In-Ga-Zn oxide (amorphous, 4:1:1 metal atomic ratio), In atom (neighbours O at 2.07, 2.07, 2.13, 2.16 and 2.42 Å; nearest metal In at 3.31 Å; 2.84 Å from the defect) at interstitial H (charge +1; as a hydroxyl; nearest metals In at 2.7 Å, In at 2.7 Å, In at 2.8 Å, In at 3.0 Å and In at 3.1 Å) by r2SCAN ΔSCF (remark: not checked against measurements; a learned potential made the glass; the structure isn't a minimum in HSE06; includes a lasting rearrangement of the glass; without the cell's charged background, about 0.2 eV higher per unit of positive charge) -> In 3d chemical shift in binding energy, referenced to the average of all In sites in the defect-free film 0.30 eV
low-density a-InGaZnO4 (ρ = 5.24 g/cm³), In atom (neighbours O at 2.15, 2.23, 2.25, 2.30 and 2.47 Å; H at 1.75 Å; nearest metal Zn at 2.96 Å; 1.75 Å from the defect) at interstitial H (charge -1; as H on metal; nearest metals In at 1.7 Å, Ga at 2.7 Å, Zn at 3.0 Å, Zn at 3.3 Å and Ga at 3.5 Å) by HSE06 ΔSCF on r2SCAN geometries (remark: not checked against measurements; a learned potential made the glass; usually not the lowest form at this charge; without the cell's charged background, about 0.2 eV higher per unit of positive charge) -> In 3d chemical shift in binding energy, referenced to the average of all In sites in the defect-free film -0.16 eV
amorphous In-Ga-Zn oxide (In:Ga:Zn = 3:1:1), In atom (with a share of the trapped electrons; neighbours O at 2.15, 2.15 and 2.38 Å; nearest metal In at 3.22 Å; 2.46 Å from the defect) at an O vacancy holding one H (charge -1; as H on metal; the missing O was bonded to 2 In and 1 Ga; nearest metals Ga at 1.9 Å, In at 2.2 Å, In at 2.5 Å, In at 3.5 Å and In at 3.7 Å) by HSE06 ΔSCF on r2SCAN geometries (remark: not checked against measurements; a learned potential made the glass; it may ionize in a larger cell; metals trap two of the electrons, and in HSE06 such forms are almost never as stable as charge +1; without the cell's charged background, about 0.2 eV higher per unit of positive charge) -> In 3d chemical shift in binding energy, referenced to the average of all In sites in the defect-free film -1.07 eV
non-crystalline In-Zn oxide of metal composition In:Zn = 1:1, In atom (neighbours O at 2.11, 2.15, 2.25 and 2.31 Å; H at 1.80 Å; nearest metal Zn at 3.06 Å; 1.8 Å from the defect) at an O vacancy holding one H (charge -1; as H on metal; the missing O was bonded to 2 In and 1 Zn; nearest metals In at 1.9 Å, Zn at 2.1 Å, In at 2.2 Å, In at 3.2 Å and Zn at 3.6 Å) by r2SCAN ΔSCF (remark: not checked against measurements; a learned potential made the glass; the structure isn't a minimum in HSE06; it may ionize in a larger cell; metals trap two of the electrons, and in HSE06 such forms are almost never as stable as charge +1; without the cell's charged background, about 0.2 eV higher per unit of positive charge) -> In 3d chemical shift in binding energy, referenced to the average of all In sites in the defect-free film 0.52 eV
In-Ga-Zn oxide (amorphous, 2:3:1 metal atomic ratio), In atom (with a share of the trapped electrons; neighbours O at 2.19, 2.21, 2.22 and 2.33 Å; nearest metal In at 3.25 Å; 2.2 Å from the defect) at an O vacancy (charge 0; the missing O was bonded to 2 In and 1 Ga; nearest metals In at 2.2 Å, In at 2.3 Å, Ga at 2.9 Å, In at 3.0 Å and Zn at 3.4 Å) by LAK ΔSCF on r2SCAN geometries (remark: not checked against measurements; a learned potential made the glass; it may ionize in a larger cell) -> In 3d chemical shift in binding energy, referenced to the average of all In sites in the defect-free film -1.16 eV
non-crystalline In-Ga oxide of metal composition In:Ga = 1:1, In atom (with a share of the trapped electrons; neighbours O at 2.09, 2.13, 2.19 and 2.26 Å; nearest metal Ga at 3.01 Å; 1.82 Å from the defect) at an O vacancy (charge 0; the missing O was bonded to 3 In and 1 Ga; nearest metals Ga at 1.8 Å, In at 1.8 Å, In at 2.2 Å, In at 2.5 Å and Ga at 3.3 Å) by r2SCAN ΔSCF (remark: not checked against measurements; a learned potential made the glass) -> In 3d chemical shift in binding energy, referenced to the average of all In sites in the defect-free film -0.34 eV
In-Ga-Zn oxide (amorphous, 4:2:3 metal atomic ratio), In atom (with a share of the trapped electrons; neighbours O at 2.11, 2.18, 2.21 and 2.38 Å; nearest metal Ga at 2.76 Å; 3.03 Å from the defect) at interstitial H (charge -1; as a hydroxyl; nearest metals Zn at 2.7 Å, Ga at 2.7 Å, Zn at 2.7 Å, In at 2.8 Å and In at 3.0 Å) by r2SCAN ΔSCF (remark: not checked against measurements; a learned potential made the glass; metals trap two of the electrons, and in HSE06 such forms are almost never as stable as charge +1; includes a lasting rearrangement of the glass; without the cell's charged background, about 0.2 eV higher per unit of positive charge) -> In 3d chemical shift in binding energy, referenced to the average of all In sites in the defect-free film -0.11 eV
amorphous In-Ga-Zn oxide (In:Ga:Zn = 10:1:1), In atom (neighbours O at 2.07, 2.22, 2.26, 2.29 and 2.30 Å; H at 1.81 Å; nearest metal In at 3.14 Å; 1.81 Å from the defect) at an O vacancy holding two H (charge 0; as two H on metals; the missing O was bonded to 4 In; nearest metals In at 2.1 Å, In at 2.2 Å, In at 2.3 Å, In at 2.3 Å and In at 3.4 Å) by LAK ΔSCF on r2SCAN geometries (remark: not checked against measurements; a learned potential made the glass) -> In 3d chemical shift in binding energy, referenced to the average of all In sites in the defect-free film 0.18 eV
In-Ga-Zn oxide (amorphous, 3:1:2 metal atomic ratio), In atom (neighbours O at 2.18, 2.18, 2.23, 2.25, 2.25 and 2.32 Å; nearest metal Ga at 3.05 Å; 2.59 Å from the defect) at interstitial H (charge +1; as a hydroxyl; nearest metals In at 2.6 Å, In at 2.6 Å, In at 2.7 Å, In at 3.1 Å and In at 3.3 Å) by r2SCAN ΔSCF (remark: not checked against measurements; a learned potential made the glass; without the cell's charged background, about 0.2 eV higher per unit of positive charge) -> In 3d chemical shift in binding energy, referenced to the average of all In sites in the defect-free film 0.37 eV
In-Ga-Zn oxide (amorphous, 2:1:1 metal atomic ratio), In atom (neighbours O at 2.01, 2.10, 2.16, 2.32 and 2.45 Å; nearest metal In at 3.08 Å), no defects, quench #3 by LAK ΔSCF on r2SCAN geometries (remark: not checked against measurements; a learned potential made the glass) -> In 3d chemical shift in binding energy, referenced to the average of all In sites in the defect-free film 0.73 eV
In-Ga-Zn oxide (amorphous, 2:1:2 metal atomic ratio), In atom (with a share of the trapped electrons; neighbours O at 2.10, 2.14, 2.16 and 2.47 Å; nearest metal Ga at 2.65 Å; 2.58 Å from the defect) at interstitial H (charge -1; as a hydroxyl; nearest metals Zn at 2.3 Å, In at 2.5 Å, Zn at 2.5 Å, In at 2.6 Å and Ga at 2.7 Å) by HSE06 ΔSCF on r2SCAN geometries (remark: not checked against measurements; a learned potential made the glass; it may ionize in a larger cell; metals trap two of the electrons, and in HSE06 such forms are almost never as stable as charge +1; includes a lasting rearrangement of the glass; without the cell's charged background, about 0.2 eV higher per unit of positive charge) -> In 3d chemical shift in binding energy, referenced to the average of all In sites in the defect-free film -1.01 eV
amorphous In-Ga-Zn oxide (In:Ga:Zn = 1:2:1), In atom (with a share of the trapped electrons; neighbours O at 2.16, 2.34, 2.40 and 2.64 Å; nearest metal Ga at 2.94 Å; 2.52 Å from the defect) at an O vacancy holding one H (charge -1; as H on metal; the missing O was bonded to 1 In and 2 Ga; nearest metals Ga at 1.9 Å, In at 2.5 Å, Ga at 2.7 Å, In at 3.0 Å and In at 3.6 Å) by LAK ΔSCF on r2SCAN geometries (remark: not checked against measurements; a learned potential made the glass; metals trap two of the electrons, and in HSE06 such forms are almost never as stable as charge +1; includes a lasting rearrangement of the glass; without the cell's charged background, about 0.2 eV higher per unit of positive charge) -> In 3d chemical shift in binding energy, referenced to the average of all In sites in the defect-free film -0.69 eV
non-crystalline In-Ga oxide of metal composition In:Ga = 2:1, In atom (with a share of the trapped electrons; neighbours O at 2.19, 2.25, 2.27, 2.31 and 2.34 Å; nearest metal In at 2.97 Å; 4.12 Å from the defect) at interstitial H (charge -1; as a hydroxyl; nearest metals In at 2.4 Å, In at 2.6 Å, In at 2.7 Å, In at 2.8 Å and Ga at 3.1 Å) by HSE06 ΔSCF on r2SCAN geometries (remark: not checked against measurements; a learned potential made the glass; metals trap two of the electrons, and in HSE06 such forms are almost never as stable as charge +1; without the cell's charged background, about 0.2 eV higher per unit of positive charge) -> In 3d chemical shift in binding energy, referenced to the average of all In sites in the defect-free film -0.26 eV
Al2O3/cation-terminated In0.5Ga0.5As(001), In atom (bonded to 3 As at 2.67 to 2.72 Å and 1 In at 3.08 Å; 2.2 Å from the defect's centre; 6.1 Å into the In0.5Ga0.5As from the interface) at an As vacancy (charge +1; 4.8 Å into the In0.5Ga0.5As from the interface) in a stack by HSE06 ΔSCF (remark: atoms' shifts narrowly missed their lab check; one small model of the interface; the alloy is an ordered stand-in) -> XPS binding-energy shift of In 3d from the same atom's defect-free value 0.23 eV
amorphous In-Ga-Zn oxide (In:Ga:Zn = 1:1:2), In atom (neighbours O at 2.05, 2.09, 2.11, 2.14 and 2.20 Å; nearest metal Zn at 2.95 Å), defect-free, quenched sample 5 by LAK ΔSCF on r2SCAN geometries (remark: not checked against measurements; a learned potential made the glass) -> In 3d chemical shift in binding energy, referenced to the average of all In sites in the defect-free film -0.03 eV
In-Ga-Zn oxide (amorphous, 2:2:1 metal atomic ratio), In atom (with a share of the trapped electrons; neighbours O at 2.21, 2.21 and 2.26 Å; nearest metal In at 3.15 Å; 3.88 Å from the defect) at interstitial H (charge -1; as a hydroxyl; nearest metals In at 2.6 Å, In at 2.6 Å, In at 2.8 Å, Zn at 3.1 Å and In at 3.2 Å) by r2SCAN ΔSCF (remark: not checked against measurements; a learned potential made the glass; metals trap two of the electrons, and in HSE06 such forms are almost never as stable as charge +1; includes a lasting rearrangement of the glass; without the cell's charged background, about 0.2 eV higher per unit of positive charge) -> In 3d chemical shift in binding energy, referenced to the average of all In sites in the defect-free film -0.22 eV
amorphous Al2O3 on amorphous InGaZnO4, In atom (bonded to 3 O at 2.11 to 2.31 Å and 1 Al at 2.87 Å; 2.0 Å from the defect's centre; 0.9 Å into the amorphous InGaZnO4 from the interface) at an O vacancy (charge 0; 0.4 Å into the amorphous Al2O3 from the interface) in a stack by PBEsol ΔSCF on HSE06 geometries (remark: atoms' shifts narrowly missed their lab check; one small model of the interface; includes a wider rearrangement of the stack) -> core-level shift (CLS) of In 3d from its mean binding energy inside the pristine (defect-free) amorphous InGaZnO4 -0.14 eV, ΔE_init(In 3d) relative to the mean binding energy inside defect-free a-InGaZnO4 0.21 eV, In 3d binding energy shift arising from final-state effects, relative to the average line inside the amorphous InGaZnO4 in the absence of the defect -0.35 eV
c-In2O3, vacancy–carbon complex (V_O–C_O), charge 0, atom: In with 4 O at 2.09 to 2.31 Å and 1 C at 2.12 Å, 2.1 Å from the defect by r2SCAN ΔSCF (remark: such values missed their lab check, which had only other elements) -> indium 3d core-electron binding energy minus its value at the same site in the defect-free lattice -0.38 eV, In 3d XPS chemical shift vs. the mean of all indium sites in the defect-free crystal -0.37 eV, initial-state term of ΔEB(In 3d) (defective minus perfect crystal, same site) 0.01 eV, screening contribution to the In 3d binding-energy shift with respect to the corresponding site in the pristine crystal -0.39 eV
In-Ga-Zn oxide (amorphous, 5:1:6 metal atomic ratio), In atom (neighbours O at 2.07, 2.08 and 2.10 Å; H at 1.71 Å; nearest metal In at 3.15 Å; 1.71 Å from the defect) at an O vacancy holding one H (charge +1; as H on metal; the missing O was bonded to 4 In; nearest metals In at 1.9 Å, In at 2.3 Å, In at 2.3 Å, In at 2.4 Å and In at 3.8 Å) by HSE06 ΔSCF on r2SCAN geometries (remark: not checked against measurements; a learned potential made the glass; without the cell's charged background, about 0.2 eV higher per unit of positive charge) -> In 3d chemical shift in binding energy, referenced to the average of all In sites in the defect-free film 0.34 eV